First-principles data

* Cs2KLuSb2 (space group Ibam): r2SCAN+rVV10 Lu 4f-band center vs. VBM (occupied states) -4.85 eV, 5s-projected electron count per Sb site in the occupied bands 1.7, Sb 5s-band center vs. VBM (occupied states) -7.85 eV, 5p-projected electron count per Sb site in the occupied bands 4.4, Sb 5p-band center vs. VBM (occupied states) -0.95 eV
* Ti4CoNi (space group F-43m): DFT-r2SCAN zz component of the Co electric-field-gradient tensor in its principal axis system 5.22 ×10²¹ V/m², (V_xx − V_yy)/V_zz at the Co site 0.00, magnitude of e²qQ/h at the Co site 53.0 MHz, frequency of the uppermost Co NQR line 11.4 MHz, zz component of the Ni electric-field-gradient tensor in its principal axis system 1.62 ×10²¹ V/m², (V_xx − V_yy)/V_zz at the Ni site 0.00